Computed values

- As-substituted ZnO (P63mc, Zn-site dopant fraction 2.78%, dopant concentration 1.2×10²¹ cm⁻³), periodic array of neutral dopants, at the undoped r2SCAN lattice, site symmetry m, no spin-orbit coupling: LAK on r²SCAN geometries (remark: not checked against measurements; another form is close in energy, and other methods may prefer it) band velocity renormalization v/v_undoped at the Fermi surface (corrected for Brillouin-zone folding) 0.92, spectral weight retained by the unfolded band at E_F 90 %, As-derived fraction of the band at the Fermi level E_F 2.3 %, percentage contribution of the replaced atom to the undoped band at the Fermi level 1.2 %
- vacancy of Mo beside O on Te's site in free-standing monolayer 2H-MoTe2: rev-vdW-DF2 stable defect charge q (E_F = midgap) 0.00 e
- single silver adatom at a close-packed step of Ir(100): r²SCAN+rVV10 relative energy of the lower-edge step site (terrace = 0) -0.215 eV
- monoclinic HfO₂, (V_O–C_O) defect complex, on the O site with 4 Hf neighbours at a mean 2.20 Å and the O site with 3 Hf neighbours at a mean 2.08 Å, net spin 1 μB at charge -1 and 0 μB at charge -2, in a metastable form at charge -2: DFT-r2SCAN ΔQ in the one-dimensional configuration coordinate diagram (-1/-2) 3.21 amu^½ Å, maximum atomic displacement between charge states -1 and -2 0.14 Å
- gas-phase protolysis Rh(EtCp)(cod) + HCOOH → Rh(HCOO)(cod) + EtCpH, EtCpH: 1-ethylcyclopentadiene, cod: 1,5-cyclooctadiene: ωB97X-D3(BJ) reacting Rh-C bond length in reactant 1 2.21 Å, first-reactant Mayer bond order for the Rh–C bond that undergoes reaction 1.80, Hirshfeld charge of Rh in the first reactant 0.35 e, length of the hydrogen–oxygen bond that reacts in the second reactant 0.97 Å, Mayer bond order (MBO) of the reactive H–O bond in the second reactant 0.95
- zinc-blende AlP (F4̄3m, #216), point defect Rh_Al: r²SCAN with HSE06 band edges + a polaron self-interaction correction zero-phonon line energy E_ZPL for capture of an electron by the defect with charge +1 1.36 eV, E_rel (e⁻ capture at q = +1) 0.25 eV, average phonon energy for electron capture in charge state +1 35 meV, Huang–Rhys factor (lower bound) for electron capture in the +1 charge state 7.2, configuration-coordinate crossing-point barrier for electron capture by the +1 charge state 1.20 eV, luminescence band width at 300 K for capture of an electron by the defect with charge +1 0.29 eV
- gaseous HF, name: hydrogen fluoride: binary-encounter-Bethe (BEB) theory on G0W0 levels//ωB97X-D3(BJ) (remark: not checked against measurements) total electron impact ionisation cross-section at 500 eV 1.07 Å², total electron impact ionisation cross-section at 1000 eV 0.684 Å²
- Al₄Sb₃As (P4̄3m, #215), point defect Cd_Al, an ordered alloy, with the pure elements as reservoirs: DFT-HSE06 (remark: not checked against measurements) energy of defect formation with the Fermi level at the gap centre 0.77 eV, q minimizing the formation energy E_f(q) at E_F = E_g/2 above the VBM -1 e, formation energy at the VBM for charge state -1 1.48 eV
- InGaZnO₄ (P2/m, #10), (V_In–N_O) defect complex, Ga and Zn ordered in rows, charge -1, spin 1/2, on the In site with 6 O at a mean 2.19 Å and the O site with 1 Ga and 3 In at a mean 2.15 Å, about C1 symmetry, nucleus: In with 5 O at 2.03 to 2.18 Å, 3.34 Å from the atom with the most spin: DFT-HSE06 (remark: this charge is never the stable one) C_Q(¹¹⁵In) 374 MHz, quadrupolar asymmetry parameter η_Q 0.61, net unpaired spin inside the atomic Voronoi polyhedron 0.003 electrons, d-orbital spin population in the atom's PAW sphere 0.001 electrons
- CoSi (P2₁3, #198), N diffusing interstitially: r²SCAN+rVV10 on rescaled r²SCAN geometries (remark: not checked against measurements) migration energy for three-dimensional diffusion excluding zero-point energy 1.06 eV, migration energy E_m for three-dimensional diffusion including r2SCAN ZPE 1.00 eV
- zinc-blende ZnS, (Al_Zn–Al_Zn) defect complex, charge 0: DFT-r2SCAN (remark: such values missed their lab check, which had only other elements) ΔE_B(S 2p) w.r.t. perfect bulk (initial-state approx., 1 atom, 2.0 Å from defect center) -0.16 eV, initial-state S 2p core-level binding-energy shift relative to the perfect crystal, averaged over 4 atoms 3.0 Å from the defect center 0.08 eV, initial-state Zn 2p core-level binding-energy shift relative to the perfect crystal, averaged over 2 atoms 3.0 Å from the defect center -0.05 eV, ΔE_B(S 2p) w.r.t. perfect bulk (initial-state approx., 1 atom, 3.7 Å from defect center) 0.00 eV, initial-state ΔE_B(S 2p), defective minus perfect crystal, for a single atom 3.9 Å from the defect centre (lower signed value of 2 site types there) -0.17 eV, initial-state S 2p core-level binding energy shift relative to the pristine crystal for an atom 3.9 Å from the defect center (higher value of 2 inequivalent site types at that distance) -0.10 eV
- O interstitial near the interface between Al₂O₃ and Ga-terminated GaAs(001), 2.4 Å into the GaAs from interface 2, the lower cation-terminated (001) face of GaAs against Al2O3, bonded to 1 As + 1 Ga at charge 0, bonded to 4 Ga at charge -2: DFT-HSE06 (remark: one site in one model) integrated spin density in charge state 0 0.00 μB, nearest-neighbor distance of the O atom, to As, charge state 0 1.764 Å, IAO charge of the O atom, charge state 0 -0.82 e
- β-Si₃N₄(101̄0) with 4.5 NH₂/nm² and 4.5 NH/nm², band of the twist of NH2 bonded to Hf and Si (mixed with the wag of NH2 bonded to Hf and Si; rock of CH3 bonded to N; one mode per cell) at the reacting site after the step N-H* + Hf(NMe2)4 → N-Hf(NMe2)3* + HNMe2, 1.3 nm² cell: DFT-PBEsol (remark: not checked against measurements; the product may have lower forms; rough, from few k-points) IR band intensity per simulation cell (sum over both field directions parallel to the surface) 280 km/mol
- wurtzite GaN, (In_Ga–B_Ga) defect complex, charge +1, C1 symmetry, local vibrational mode: the highest of 9: HSE06 at r²SCAN's lattice harm. freq. 994 cm-1
- FE PbTiO₃ (tetragonal, P4mm, (001) orientation) between the Co-terminated faces of two CoAl(001) electrodes shorted together, 16 cation planes thick, ending in TiO2 below and PbO above, CsCl-type CoAl strained to fit the film, abrupt single-domain model, polarized away from the top interface: r²SCAN+rVV10 (remark: not checked against measurements; sensitive to spin; carriers spilled into the film in r2SCAN+rVV10, so barriers and fields reflect a pinned band edge, not the interface) D-field in the middle of the film 75.9 μC cm⁻²
- non-crystalline In–Ga–Zn oxide with [In]:[Ga]:[Zn] = 1:1:4, In atom (bonded to 6 O; 3.82 Å from the defect) at an O vacancy holding two H (charge 0; as two H on metals; the missing O was bonded to 2 In and 2 Zn; nearest metals In at 2.0 Å, Zn at 2.1 Å, Zn at 2.2 Å, In at 2.9 Å and Ga at 3.1 Å): HSE06 on r²SCAN geometries (remark: such values missed their lab check, which had only other elements; a learned potential made the glass) C_Q(¹¹⁵In) -193 MHz
- Ge(111), with one H on each top Ge atom, etch step (*Ge)GeH(OH)2 → *GeH + Ge(OH)2(g) (Ge(OH)2 leaving), 1.25 nm² cell: HSE06-D3(BJ)//r²SCAN+rVV10 (remark: its k-points omit Γ, so the gap may be too wide) lowest unoccupied orbital energy ε_LUMO of the slab relative to E_vac (post-step, any volatile product removed) -3.05 eV
- product-side complex on the gas-phase ligand-exchange pathway from MoO₂(C₂H₅)Br + Zn(C₂H₅)₂ to MoO₂(C₂H₅)₂ + Zn(C₂H₅)Br, singlet: ωB97X-V r(Mo–Br) of the scissile bond 3.03 Å, MBO of the Mo–Br bond that breaks in the reaction 0.37, r(Zn–C) of the scissile bond 4.08 Å, MBO of the Zn–C bond that breaks in the reaction 0.00, r_Mo–C (bond formed during the reaction) 2.15 Å, Mo-C MBO (bond formed on reaction) 1.06
- (101)-oriented α-cristobalite SiO₂ whose surface, originally holding 4.9 F/nm², has lost 1.8 O/nm² and gained 2 F for every O lost, removal of one surface atom as SiF4(g), 1.63 nm² cell: RPBE//r²SCAN+rVV10 (remark: not checked against measurements; an upper bound) removal energy at the easiest site found, with any ligands taken from the surface 1.31 eV
- α-Al₂O₃ (R3̄c, #167), (V_O–La_Al) defect complex, net spin 0 μB at charge 0 and 1 μB at charge -1: HISS (remark: such values missed their lab check) vertical emission energy for radiative electron capture at charge state 0 0.37 eV, vertical defect-to-conduction-band transition energy, initial charge -1 3.10 eV, vertical optical emission energy, defect to valence band, charge -1 before capture 6.34 eV, vertical hole photoionization energy of the defect in charge state 0 9.08 eV
- amorphous oxide of In and Ga in the atomic ratio 1:1, O atom (neighbours Ga at 1.86 Å (which has 4 O), Ga at 1.95 Å (4 O), In at 2.06 Å (6 O); 2.61 Å from the defect) at an O vacancy holding two H (charge 0; as two H on metals; the missing O was bonded to 2 In and 1 Ga; nearest metals Ga at 1.7 Å, In at 2.2 Å, In at 2.2 Å, In at 3.6 Å and Ga at 3.7 Å): HSE06 on r²SCAN geometries (remark: such values missed their lab check; a learned potential made the glass) oxygen-17 quadrupolar coupling C_Q 6.16 MHz, η_Q 0.15
- O-substituted AlN (P63mc, N-site dopant fraction 2.78%, dopant concentration 1.3×10²¹ cm⁻³), periodic array of neutral dopants, at the undoped r2SCAN lattice, no spin-orbit coupling: DFT-r2SCAN (remark: not checked against measurements; the sampled k-points may miss some valleys) E_F − E_C (undoped host with the same number of electrons in jellium) 0.856 eV
- single manganese adatom at a close-packed step of Rh(100): DFT-PBEsol (remark: the same calculation in r2SCAN+rVV10 missed its lab check on barriers) activation energy for adatom hopping on the upper terrace 0.726 eV, migration barrier along the step bottom, by hopping 0.535 eV, energy barrier for an adatom at the upper step edge to hop down to the lower terrace 1.116 eV, Schwoebel barrier for hopping over the step edge (descent saddle less terrace saddle) 0.479 eV, step-descent barrier by exchange, from the upper step edge 1.147 eV, Ehrlich-Schwoebel (ES) barrier, exchange mechanism, as descent saddle minus terrace saddle 0.510 eV
- reaction Hf(CH3O)(MeCp)2(NH2)* → Hf(MeCp)2(NH2)* + CH3O* on Hf/N-terminated HfN(100): harmonic transition-state theory on optB88-vdW//rev-vdW-DF2 (remark: the same calculation in rev-vdW-DF2 missed its lab check on barriers) decadic logarithm of the forward rate coefficient in s⁻¹ at 200 °C -0.8, decadic logarithm of the forward rate coefficient in s⁻¹ at 300 °C 1.6, decadic logarithm of the forward rate coefficient in s⁻¹ at 400 °C 3.2, 300 °C reverse rate constant per site at unit coverages, log10(k/s⁻¹) 4.2
- clean Ta(110), surface Ta atom (bonded to 10 Ta, and to 2 C and Mo of the adsorbate; level with the adsorbate-free surface's top heavy atom; one of 2 alike) beside intact adsorbed Mo(CO)6, coverage 0.81 per nm²: RPBE ΔSCF on r²SCAN+rVV10 geometries (remark: its lab check passed, but had no case like this) Ta 4f7/2 core-level binding energy relative to E_F (calibrated against one experimental peak) 22.13 eV, E_B(Ta 4f7/2) − E_B(substrate Ta 4f7/2) 0.56 eV
- adsorbate-free wurtzite ZnO(101̄0), ligand transfer O* + PF5 → O-PF4* + F*, which hands F to a top Zn atom (originally bonded to 3 O), 1.34 nm² cell: rev-vdW-DF2//r²SCAN+rVV10 (remark: not checked against measurements) initial-state adsorption energy E_ads (negative values indicate binding) -1.59 eV, reaction energy referenced to the separated reactants -1.56 eV
- clean Ti(0001), ordered monolayer of the thiol C6H6S (R-SH → RS* + ½ H2, R = phenyl), 4.49 molecules per nm², 2 per cell: r²SCAN+rVV10 on rev-vdW-DF2 geometries (remark: not checked against measurements; r2SCAN+rVV10's magnetism here may be an artefact) substrate work function before coating 4.62 eV
- gaseous SnH2(tBu), name: (tert-butyl)dihydridotin: binary-encounter-Bethe (BEB) theory on G0W0 levels//ωB97X-D3(BJ) (remark: not checked against measurements) electron energy at the ionization cross section maximum 64 eV
- Si(111), with one F on each top Si atom, etch step ClF(g) → Cl (on the site's own Si) + F (on the site's own Si), with the surface's Si-Si (the named bond) and Si-F parted, and Si-F formed (the first reaction of ClF near the Si-Si back bond of (*Si)3SiF), 1.15 nm² cell: HSE06-D3(BJ)//r²SCAN+rVV10 with a CCSD(T) cluster correction (remark: r2SCAN+rVV10 missed its lab check on barriers; another bond may react more easily) activation barrier relative to the adsorbed state 0.92 eV, E_TS − E_separated reactants 0.84 eV, reverse activation energy 4.70 eV, overall activation barrier (maximum energy increase from any state to a subsequent one) 0.92 eV
- bixbyite Sc₂O₃, In diffusing interstitially, path: the lowest for long-range travel, charge +3: DFT-r2SCAN (remark: not checked against measurements) migration energy barrier 1.42 eV
- non-crystalline In–Ga–Zn oxide with [In]:[Ga]:[Zn] = 1:4:1, Zn atom (bonded to 4 O; 3.94 Å from the defect) at an O vacancy (charge +2; the missing O was bonded to 2 Ga and 1 Zn; nearest metals Zn at 2.0 Å, Ga at 2.4 Å, Ga at 3.0 Å, Zn at 3.5 Å and In at 3.6 Å): HSE06 on r²SCAN geometries (remark: such values missed their lab check; a learned potential made the glass) ⁶⁷Zn NMR quadrupolar coupling parameter C_Q -20.1 MHz
- LiF(100), ligand transfer F* + Htfac → tfac* + HF (tfac = trifluoroacetylacetonate), which hands tfac to a top Li atom (originally bonded to 5 F), 1.18 nm² cell: r²SCAN+rVV10 (remark: not checked against measurements) initial-state adsorption energy E_ads (negative values indicate binding) -0.76 eV, reaction energy before product desorption, relative to the separated reactants 1.05 eV